Compound; Symmetry; Functional; Remark; Energy of formation [eV per atom]
Ni4BSi; P4/mmm; PET-OMat-S (machine-learned potential); -; -0.30
Mo2GeSe6; C2/m; SevenNet-0 (machine-learned potential); doubtful: it includes the strain energy of another functional's geometry; -0.51
Pd4La2Si4ON; P4/mmm; r²SCAN; -; -1.20
GaZn2Co3; P-3m1; optPBE-vdW; -; -0.09
GaCoMg; P4/nmm; HSE06; -; -0.02
PdCs2F3I; Amm2; r²SCAN; -; -2.13
Au4Li4Ge; I4/mmm; r²SCAN; -; -0.36
GaLiSe2; P-4m2; r²SCAN; -; -1.04